Computed values

At the DFT (PBEsol) level, BaTi2ZrO6 in R32 (at 6 GPa) shows a net magnetization of 0.15 Bohr magnetons per atom.
According to DFT (PBEsol), Co$_4$NiRh in #156 has a net magnetization of 1.28 Bohr magnetons per atom.